Computed values

Compound & Space group & System & Method & Result \\
\hline
orthorhombic GeO$_8$SiSn$_2$ & Imm2, #44 & - & LAK & conduction-band effective mass 0.27 m_e \\
CuCo & R-3m & - & DFT-PBEsol & heat of formation 0.14 eV/atom \\
orthorhombic B$_2$NP & Pmm2, #25 & at 1 GPa & PBE+D3(BJ) & reciprocal of the direction-averaged inverse hole effective mass 0.417 m_e \\
hafnium molybdenum telluride HfMoTe$_4$ & - & two-dimensional structure, -0.8% biaxial strain in its plane & DFT-r2SCAN & strain-induced change in total energy 1.571 meV per atom; average in-plane stress σ$_{2D}$ (+ tensile, − compressive) -0.722 N/m \\